Calculated properties

SiGeS4 (Pc) (2 + 2 superlattice) was studied in r2SCAN meta-GGA, where its mass density equals 2.732 g/cm^3, its average distance from each atom to its closest neighbor equals 2.162 Å, its a equals 5.938 Å, its lattice constant b equals 7.943 Å, its c equals 5.936 Å and its lattice angle β of the conventional cell equals 96.14 °.